Calculated properties

[ωB97X-D3(BJ)] reactant complex of the gas-phase protolysis MoH2(EtCp)2 + CH3OH → MoH(CH3O)(EtCp)2 + H2, singlet spin state: internuclear distance R(H–H) of the bond created by the reaction = 1.90 Å, bond order (Mayer) of the H-H bond created by the reaction = 0.03
[DFT-r2SCAN] amorphous oxide with a metal composition of In:Ga:Zn = 2:1:2, In atom (bonded to 5 O; 3.13 Å from the defect) at interstitial H (charge -1; as H on metal; nearest metals Ga at 1.6 Å, Ga at 1.9 Å, Zn at 3.1 Å, In at 3.1 Å and Ga at 3.4 Å) (remark: not checked against measurements; a learned potential made the glass; usually not the lowest form at this charge; includes a lasting rearrangement of the glass; without the cell's charged background, about 0.2 eV higher per unit of positive charge; with the core hole its sign may differ): In 1s binding energy shift in the initial-state approximation, relative to the In mean in the pristine film = 0.08 eV, defect-induced initial-state shift in the In 1s binding energy of the same atom = -0.03 eV
[rev-vdW-DF2] MoO/Si-terminated Mo3Si(110) with an O precoverage of 11.8 nm⁻², A = 1.35 nm² (remark: this method missed its lab check on clean surfaces; the surface itself rearranges; the layer rearranges into a higher form than its reference, and a lower one may exist; the layer has a lower arrangement that the search missed; the clean surface was searched harder than the layer): adsorption energy difference from the bare surface (positive if weaker) = 0.58 eV
[DFT-r2SCAN] CdS (F-43m), in shear on (111) along [1-10], other stresses relaxed: deformation energy (21% strain in shear) = 36.9 meV per atom, deformation energy (24.5% strain in shear) = 48.5 meV per atom, deformation energy (28% strain in shear) = 61.0 meV per atom, deformation energy (31.5% strain in shear) = 74.2 meV per atom, deformation energy (35% strain in shear) = 87.5 meV per atom, deformation energy (36.8% strain in shear) = 94.0 meV per atom
[ωB97M-V//ωB97X-D3(BJ)] gas-phase dissociation MnEt(CO)5⁺ → MnEt(CO)4⁺ + CO (remark: not checked against measurements; far from the other functionals; the double hybrid and the other functionals disagree): energy of dissociation at 0 K = 0.49 eV
[DFT-PBEsol] metallic rhodium (Rh) (Fm-3m), Ru impurity on the (111) surface, vicinal (332) face without reconstruction, 12.3 Å terraces separated by close-packed B ledges (triangular microfacets), one Ru solute per 8.0 Å of ledge, replacing an outermost-layer Rh atom at the centre of the terrace (remark: converged only to about 0.04 eV): ΔΦ relative to the clean surface = 0.10 eV
[DFT-r2SCAN] titanium(IV) oxide (TiO2) (P42/mnm), rutile-type structure, shear on (010) along [001], other stresses relaxed (remark: past the first instability in r2SCAN): volume strain ε_V under 3.5% applied shear strain = 0.0 %, volume strain ε_V under 7% applied shear strain = 0.1 %, volume strain ε_V under 10.5% applied shear strain = 0.3 %, volume strain ε_V under 14% applied shear strain = 0.5 %, volume strain ε_V under 17.5% applied shear strain = 0.7 %, volume strain ε_V under 21% applied shear strain = 1.0 %
[a mean-field microkinetic model on optB88-vdW//rev-vdW-DF2 (worse than guessing on published processes)] thermal ALD of Ti5Si3 on Si/Ti-terminated Ti5Si3(0001) from Ti(N(CH3)2)4, then Si2H6, doses: 10 Pa for 2 s then 100 Pa for 10 s, with 5 s purges (remark: this model missed its lab check; the model has no sink for the precursor's carbon, so any that stays limits growth; no growth of Ti5Si3; that may be false, as this functional puts deposition too far uphill): net growth per cycle of silicon at a deposition temperature of 200 °C = 0.00 atoms/nm², net growth per cycle of titanium at a deposition temperature of 200 °C = 0.00 atoms/nm²
[DFT (LDA)] perovskite (BaZrO3)_8 cell with 1 O missing and Er occupying 2 of the Zr positions, lowest-energy configuration found, zero stress, Pmm2, pseudocubic axes a ≤ b ≤ c, single domain at 0 K, clamped strain (remark: the same calculation in r2SCAN+rVV10 missed its lab check; the cell is polar, so this may be a frozen ferroelectric's response): average static permittivity ⟨ε_s⟩ = 37.8, total (electronic + ionic) dielectric constant along a = 42.9, static permittivity in the b direction = 36.2, ε_c(0) = 34.4
[DFT-r2SCAN] indium zinc oxide (amorphous, 2 In per 1 Zn), O atom (bonded to 1 In and 3 Zn; to 2 In and 2 Zn without the defect; 2.82 Å from the defect) at an O vacancy (charge 0; the missing O was bonded to 1 In and 2 Zn; nearest metals Zn at 1.7 Å, In at 1.8 Å, Zn at 2.4 Å, In at 3.5 Å and In at 3.5 Å) (remark: not checked against measurements; a learned potential made the glass; includes a lasting rearrangement of the glass; with the core hole its sign may differ): O 1s binding energy shift in the initial-state approximation, relative to the O mean in the pristine film = 0.02 eV, defect-induced initial-state shift in the O 1s binding energy of the same atom = 0.25 eV
[HSE06 ΔSCF on r²SCAN+rVV10 geometries] bare, unpassivated amorphous Al2O3, C atom (bonded to 3 H and Ga; one of 2 alike) of intact adsorbed GaMe3, coverage = 0.90/nm2 (remark: its lab check passed, but had no case like this; one small patch, and a learned potential made the glass; partly dissociated, with a bond stretched by over 18%; at best metastable, as a reacted form is lower): E_B(C 1s) (adsorbate-free surface E_vac = 0, calibrated to one experimental line) = 289.72 eV
[LAK on r²SCAN geometries] amorphous oxide with a metal composition of In:Ga:Zn = 1:3:6, O atom (bonded to 1 Ga and 3 Zn; 3.15 Å from the defect) at interstitial H (charge -1; as a hydroxyl; nearest metals Zn at 2.4 Å, Zn at 2.4 Å, Ga at 2.6 Å, In at 2.7 Å and Ga at 3.0 Å) (remark: such values missed their lab check; a learned potential made the glass; metals trap two of the electrons, and in HSE06 such forms are almost never as stable as charge +1; includes a lasting rearrangement of the glass): ¹⁷O C_Q = -3.02 MHz